## Pt9 Sb1 Sn2 (space group P4/mmm, No. 123), aluminum atom occupying a platinum lattice site (site 2 of 4), 1 in every 18 substituted
r²SCAN results
substitution energy: -0.82 eV

## Be1 Sb2 (space group C2/c, No. 15), selenium atom occupying an antimony lattice site (site 2 of 5), 1 in every 32 substituted
r²SCAN results
substitution energy: -0.01 eV

## P1 Ta1 (space group I4₁md, No. 109), molybdenum atom occupying a tantalum lattice site, 1 in every 18 substituted
DFT-LDA results
remark: doubtful: it includes the strain energy of another functional's geometry
substitution energy: 0.58 eV

## As1 Au5 Mg1 (space group P4/mmm, No. 123), silver atom occupying a gold lattice site (10-fold site), 1 in every 20 substituted
GGA-PBEsol results
substitution energy: 0.08 eV

## Al1 Mn1 Pt1 Ti1 (space group F4̄3m, No. 216), vanadium atom occupying a titanium lattice site, 1 in every 8 substituted
SevenNet-0 (machine-learned potential) results
substitution energy: 0.89 eV

## K2 O6 Sn1 Ti1 (space group P4mm, No. 99), indium atom occupying a tin lattice site, 1 in every 4 substituted
GGA-PBEsol results
substitution energy: 2.36 eV

## Ni12 Si7 Zr2 (space group P3̄, No. 147), copper atom occupying a silicon lattice site (6-fold site), 1 in every 14 substituted
r²SCAN results
substitution energy: 1.63 eV

## S2 Se2 Sn1 Ti1 (space group Imm2, No. 44), antimony atom occupying a titanium lattice site, 1 in every 6 substituted
GGA-PBEsol results
substitution energy: 2.93 eV

## Cd3 Pb1 Se2 Te2 (space group Cm, No. 8), arsenic atom occupying a tellurium lattice site (next to 4 Cd), 1 in every 8 substituted
HSE results
remark: doubtful: it includes the strain energy of another functional's geometry
substitution energy: 1.82 eV

## S1 Zn1 (space group P3m1, No. 156), germanium atom occupying a zinc lattice site (site 1 of 8), 1 in every 24 substituted
HSE results
remark: doubtful: it includes the strain energy of another functional's geometry
substitution energy: 2.71 eV

## C2 N1 Se3 Zr6 (space group C2/m, No. 12), iodine atom occupying a selenium lattice site (site 1 of 2), 1 in every 9 substituted
HSE results
substitution energy: 2.66 eV

## VSi2 (space group I4/mmm), Sn substituting for Si, 1 in 18
PET-OMat-S (machine-learned potential) results
substitution energy: 1.99 eV